* PbSnRh$_{10}$ in Cmmm, no. 65, 2 + 2 superlattice: DFT (r2SCAN) mean nearest-neighbour (NN) distance of lead for a coordination number of 12 2.811 Å